Computed values

* Sr2Ag2PAs in P-6m2, #187, pressure: 3 GPa: HSE06 cell volume per atom 23 Å^3/atom
* LiAg3I4 in I-42m, #121, under biaxial strain of +2% in the (001) plane: PBEsol+D3 cell volume per atom 33 Å^3/atom
* Mo2IrNiCu2Al2 in P-4m2, #115: PET-OMat-S (machine-learned potential) (remark: doubtful: it relaxed to a cell whose proportions differ from the given one's by over 8%) cell volume per atom 14 Å^3/atom
* Li2MgGeTe4 in I-4, #82, under biaxial strain of +1% in the (001) plane: CHGNet 0.3.0 (machine-learned potential) cell volume per atom 31 Å^3/atom
* HfAuGa in F-43m, #216: LDA cell volume per atom 19 Å^3/atom
* ZnAgIn in P4/nmm, #129: PET-OMat-S (machine-learned potential) cell volume per atom 20 Å^3/atom
* YAlOSe2 in P4/nmm, #129: r²SCAN cell volume per atom 19 Å^3/atom
* LaHgHfSb3 in P21/m, #11: r²SCAN cell volume per atom 28 Å^3/atom